{"formula": "aqueous MoO2(OH)-OMoO2OH + HF reaction (Mo–O cleavage, MoO3 cluster model)", "case": "2 added explicit waters, c(etchant) = 1 mol/L, via initial addition of the new group to the metal", "xc": "ωB97M-V/C-PCM//B3LYP-D4", "remark": "this method missed its lab check; the change with temperature is unreliable; the metal has fewer neighbors than in many solids, so may react far more easily than its film; the metal may hold too few waters; ωB97M-V's barriers on metals are below measured ones; forms with a further bridge, which can be much lower, were left out", "log₁₀(k_TST/s⁻¹) per bond (80 °C, [etchant] = 1 M)": 7.8}